Computed values

r2SCAN+rVV10 run on Zn2SiO4 (amorphous), reaction Zn-O + H2 → Zn-H + H-O of one molecule with one Zn-O bond, d(Zn–O) = 1.87 Å, chosen as typical, attacked ZnO_4 site, leaving O coordinated by 1 Si and 2 Zn (111°, 127° to the bond), molecule beside the bond, unreacted (remark: a learned potential made the glass) finished: atoms-in-molecules (AIM) charge on the Zn undergoing attack = 1.36 e, QTAIM charge of the leaving O atom = -1.45 e, Bader effective charge of the attacking H atom from the molecule = 0.02 e, net atomic charge of the transferred H from Bader analysis = 0.00 e